Calculated properties

DFT (r2SCAN) gives Zr2Zn16Al [R3m] an atomic volume of 14.8 Å³ per atom.
DFT (r2SCAN) predicts that V3WIr4 [Cmmm] has an atomic volume of 14.0 Å³ per atom.
DFT (r2SCAN) gives SrAu2ZnGa2 [P-3m1] an atomic volume of 20.7 Å³ per atom.
DFT (r2SCAN) predicts that SrCa3Hf4O12 [Pm] has an atomic volume of 12.9 Å³ per atom.